Computed values

With DFT (PBEsol), we obtain for Co1 Ir3 Sb4 Te4 (R3, rhombohedral) (+2.4% (0001) biaxial strain) a cell volume per atom of 22.0 Å³/atom.
Calculations on Ga1 Ni2 Sc2 (Immm, orthorhombic) with r2SCAN meta-GGA yield a D(E) averaged from about 0.2 eV below to about 0.2 eV above E_F of 0.590 states/eV per atom.
Calculations on Ag1 Ca2 In1 Te4 (I-42m, tetragonal) with DFT (PBEsol) yield a minimum optical phonon frequency ω_min at the Γ point (imaginary modes negative) of 25.72 cm⁻¹.
With DFT (PBEsol), we obtain for Ca2PdH4 (I4/mmm) a cell volume per atom of 11.9 Å³/atom.
Calculations on InAl4As2P3 (R3m) with r2SCAN meta-GGA yield a formation energy from the elements of -0.61 eV per atom.
With MS-B86bl, we obtain for Co1 Ni1 Sc2 Zn2 Zr2 (I4mm, tetragonal) (at p = 8 GPa) a cell volume per atom of 16.1 Å³/atom.
Calculations on Al4 In1 P5 (R3m, rhombohedral) with rev-vdW-DF2 yield a cell volume per atom of 21.8 Å³/atom.
Calculations on Nb1 O4 Y1 (F-43m, cubic) with HSE06 hybrid DFT yield a Poisson's ratio (Hill) of 0.431, an aggregate compressional wave velocity V_P of 6.206 km/s, a transverse elastic wave velocity in the polycrystal of 2.167 km/s and a Debye characteristic temperature from elastic data of 231.6 K.
With DFT (PBEsol), we obtain for HgAsP (R3m) (remark: doubtful: the gap is so narrow that the bands may be crossed or inverted) a calculated direct gap E_g,dir of 1.131 eV.
With DFT (PBEsol), we obtain for Na2 S1 Se3 Sn1 Zn1 (Cm, monoclinic) an electron band mass of 0.18 mₑ.
With r2SCAN meta-GGA, we obtain for Te1 Zr3 (Pm-3m, cubic) a cell volume per atom of 21.9 Å³/atom.
Calculations on Cd1 La1 Mg1 Sc1 (F-43m, cubic) (+2% strain applied along the [100] axis) with DFT-LDA yield a D(E) averaged from about 0.2 eV below to about 0.2 eV above E_F of 1.179 states/eV per atom, an average Fermi velocity of 2.574 10⁵ m/s, an energy difference ΔE with respect to the unstrained lattice of 1.768 meV atom⁻¹ and a uniaxial stress (tension positive) of 1.106 GPa.
Calculations on LaCuGa (C2/m) with r2SCAN meta-GGA (remark: doubtful: the average over energy may be far from the value at the Fermi level itself, and can even change the other way) yield a D(E) averaged from about 0.2 eV below to about 0.2 eV above E_F of 0.660 states/eV per atom.
Calculations on Ag1 Be1 Na1 Se4 Si1 (I-4, tetragonal) (-2.4% strain applied along the [110] axis) with r2SCAN meta-GGA yield a minimum optical phonon frequency ω_min at the Γ point (imaginary modes negative) of 39.23 cm⁻¹, a relative permittivity ε_r (electronic contribution, averaged over directions) of 5.880 and an orientationally averaged refractive index in the long-wavelength limit of 2.425.
With HSE06 hybrid DFT, we obtain for Cd1 Y1 Zn1 Zr1 (I4/mmm, tetragonal) a minimum optical phonon frequency ω_min at the Γ point (imaginary modes negative) of 67.47 cm⁻¹.
With vdW-DF-C09, we obtain for Cr1 F6 Ni1 (R-3, rhombohedral) (remark: not the ground state) a D(E) averaged from about 0.2 eV below to about 0.2 eV above E_F of 0.833 states/eV per atom, a spin polarisation in the vicinity of the Fermi level of 98.55 % and a maximum spin magnetic moment on a single atom of 1.988 μB.